Mg-Ni-Ga compound Mg2Ni3Ga (P-3m1, no. 164)
functional: r2SCAN
calculated density: 6.32 g/cm^3
E_coh per atom: 3.60 eV per atom
DOS(EF): 0.58 per eV per atom

KBCl4 (I-42m, no. 121)
functional: PBE
theoretical smallest valence-to-conduction band separation at the same k-point: 5.91 eV